First-principles data

PtRhNi in P3m1 was studied in r²SCAN, where its near-Fermi-level density of states (DOS, window half-width ≈ 0.2 eV) equals 1.120 states/eV per atom, its spin polarization near the Fermi level equals -41.53 % and its largest local spin magnetic moment μ$_{spin}$ equals 1.091 Bohr magnetons.

TaCo$_5$Al$_4$ in P4/mmm was studied in GGA-PBEsol, where its ΔE$_f$ equals -0.55 eV/atom.

AsCl$_3$ in R-3 (under 2 GPa pressure) was studied in HSE06+D3, where its calculated bandgap energy equals 4.64 eV.

Within PET-MAD-S 1.6 (machine-learned potential), Zn2AlNS2 in Cmc21 is found to have a cell volume per atom of 16.0 Å³/atom.